DFT results

| Formula | Symmetry | Method | Shear modulus (VRH average) [GPa] | E_VRH [GPa] | Elastic stiffness constant C11 [GPa] | Elastic stiffness constant C12 [GPa] | Elastic stiffness constant C44 [GPa] |
|---|---|---|---|---|---|---|---|
| Rb2MgCdF6 | #225 | DFT (PBEsol) | 33.17 | 85.34 | 121.9 | 39.03 | 28.58 |